Computed values

Crystal & Space group & System & Functional & Result \\
\hline
GePb3C3Sn & Pm & -2% biaxial strain in the (100) plane & PBEsol & volume per atom 20.2 Å3/atom \\
AlBP2 & P3m1 & - & optB88-vdW & density of states within about 0.4 eV of the Fermi energy 0.309 states/eV per atom \\